Computed values

According to r²SCAN+rVV10//rev-vdW-DF2, the reaction SiH3CH3* → CH3* + SiH3* on Si-terminated NiSi2(111) precovered with 5.2 CH3 per nm² (supercell area of 1.15 nm²) (remark: the same calculation in rev-vdW-DF2 missed its lab check on clean surfaces' barriers) has a reaction barrier measured from the adsorbed reactant of 1.83 eV, an Ea,rev (from separately adsorbed products) of 2.40 eV and an ETS − E(gas-phase reactant) of 1.54 eV.
According to RPBE, Au_2 cluster on TiN(111) with F at 100% of the next-layer N sites (lowest-energy isomer identified, without surface reaction) (remark: the same calculation in r2SCAN+rVV10 missed its lab check; the intact adatom is only metastable; an idealized termination) has an average adatom–adatom binding energy per atom of the cluster, isolated-adatom reference (positive = attractive) of 0.99 eV and a detachment energy of one atom to an isolated adatom of 1.99 eV.